Simulation summary

löllingite-type RuAs₂, +1.5% strain applied along the [010] axis
functional: PBE
minimum optical phonon frequency ω_min at the Γ point (imaginary modes negative): 124.9 1/cm

InAlPAs (Pmm2)
functional: PBE
minimum optical phonon frequency ω_min at the Γ point (imaginary modes negative): 80.20 1/cm